{"formula": "MgHfAl2", "sg": "P4/mmm, no. 123", "xc": "DFT-r2SCAN", "lattice constant a [Å]": 4.197, "lattice constant c [Å]": 4.071}
{"formula": "hexagonal perovskite Ba5Ta4O15", "xc": "HSE06+BSE", "binding energy of the lowest direct exciton [eV]": 0.555, "refractive index at 589 nm with excitons": 2.218}
{"formula": "TaWMo4P6", "sg": "P1, no. 1", "xc": "HSEsol", "density of states within about 0.4 eV of the Fermi level [states/eV per atom]": 0.371}
{"formula": "Ag3Sn", "sg": "I4/mmm, no. 139", "case": "Cd on the Ag site (Cd(Ag)) (site 1 of 2), site fraction 1/24", "xc": "TM", "remark": "doubtful: it includes the strain energy of another functional's geometry", "substitution energy [eV]": 0.20}